Ti3CrN4 (space group R-3m), neutral Ti vacancy (site 2 of 2), 32-atom cell by PBEsol -> mean density of states in a window of roughly ±0.4 eV centred on E_F 0.426 states/eV per atom, spin polarization near E_F 14.43 %, net spin magnetic moment per cell 8.152 μB, maximum local spin moment 1.974 μB
InV4Nb (space group F-43m, no. 216), neutral antisite vanadium on the indium sublattice, 24-atom cell by r2SCAN -> average outward displacement of the defect's nearest neighbors -0.087 Å, largest displacement magnitude among host-lattice atoms 0.094 Å